Simulation summary

1T-hafnium disulphide, Sc dopant on a Hf site by DD-RSH-CAM => distance from the Sc atom to its nearest neighbour, S (charge -1) 2.56 Å, displacement of the Sc atom from the lattice site (charge -1) 0.00 Å
amorphous SiOCN with 11% H (modelled as Si40O40N18C10H14), reaction Si-O + H2O → Si-OH + H-O of one molecule with one Si-O bond, mean over 3 typical bonds by r2SCAN on r2SCAN+rVV10 geometries (remark: barely checked against measurements; the glass is a bond-switching model; probably about 0.2 eV too low, to judge by coupled cluster on molecules; at some sites the attacked bond doesn't fully break) => transition-state energy (relative to the free gas and the empty glass) 1.67 eV, activation barrier (from the molecule's lowest state beside the bond) 2.13 eV